First-principles data

* BN (space group P-6m2): rev-vdW-DF2 unit cell dimension a 2.511 Å, unit-cell edge length c 6.479 Å, crystallographic density Dx 2.331 g/cm³, mean nearest-neighbour distance 1.449 Å, avg. interlayer spacing 3.239 Å [measured: a = 2.504, c = 6.674 Å (α-BN, graphite type); BN (cubic (borazon), F-43m): density = 3.45 g/cm³ (single crystal)]
* zirconium oxide (space group P4_2/nmc), Ta incorporated on the Zr sublattice, 25% Ta: PBE unit cell dimension a 3.623 Å, unit-cell edge length c 5.253 Å, mean distance between the dopant and its 4 nearest neighbours 1.979 Å, change in average atomic volume -0.512 %
* MoSiC2 (space group P63mc): LDA unit cell dimension a 3.070 Å, unit-cell edge length c 11.05 Å, crystallographic density Dx 5.452 g/cm³, mean nearest-neighbour distance 1.912 Å, smallest interatomic separation 1.860 Å
* ordered CdS0.5Se0.5 (space group P-4m2), under +1.5% of biaxial strain in the (001) plane: PBEsol unit cell dimension a 4.278 Å, unit-cell edge length c 5.827 Å
* In4GaAlSb6 (space group Pm): r2SCAN unit cell dimension a 7.874 Å, b lattice parameter 4.539 Å, unit-cell edge length c 11.12 Å
* Zr4C3N (space group Pm-3m): PBEsol unit cell dimension a 4.641 Å
* Ta2NbN3 (space group P-6), Zr substituting for Ta (3-fold site), 16.7% Zr: PBE unit cell dimension a 5.252 Å, unit-cell edge length c 2.932 Å, mean distance between the dopant and its 3 nearest neighbours 2.110 Å, change in average atomic volume 1.029 %
* GaAl3B2P6 (space group Cm), Ge incorporated on the Al sublattice (site 2 of 3), 1 in 9: PBE unit cell dimension a 13.67 Å, b lattice parameter 3.643 Å, unit-cell edge length c 8.715 Å, mean distance between the dopant and its 4 nearest neighbours 2.338 Å, change in average atomic volume -0.081 %
* Cs4Au6S5 (space group P31m), Ba incorporated on the Cs sublattice (15-fold site), 25% Ba: r2SCAN unit cell dimension a 10.51 Å, unit-cell edge length c 4.995 Å, mean distance between the dopant and its 15 nearest neighbours 3.974 Å, change in average atomic volume -4.837 %
* Al2BAs3 (space group P3m1): r2SCAN unit cell dimension a 3.795 Å, unit-cell edge length c 19.11 Å
* LiInBr2I2 (space group P2/m): PBE+D3(BJ) unit cell dimension a 6.644 Å, b lattice parameter 4.086 Å, unit-cell edge length c 6.861 Å, crystallographic density Dx 4.809 g/cm³, mean nearest-neighbour distance 2.772 Å, lattice parameter β (conventional cell) 97.07 deg
* TaNbW2Mo2 (space group Amm2): PBEsol unit cell dimension a 3.178 Å, b lattice parameter 4.519 Å, unit-cell edge length c 13.46 Å, crystallographic density Dx 14.32 g/cm³, mean nearest-neighbour distance 2.716 Å, smallest interatomic separation 2.694 Å